Simulation summary

Task: estimate the r2SCAN+rVV10 result for the reaction HfCl4 → HfCl3* + Cl* at a full inhibitor layer of methanethiol (bound by MeSH → CH3S* + ½ H2; 6.3 per nm²) on bare Ru(0001) (1.57 nm² cell) (remark: an unconfirmed saddle).
Answer: q<sub>Bader</sub> of the reacting Ru atom at the transition state 0.12 e, q<sub>Bader</sub> of the reacting Hf atom at the transition state 2.34 e and q<sub>Bader</sub> of the reacting Cl atom at the transition state -0.57 e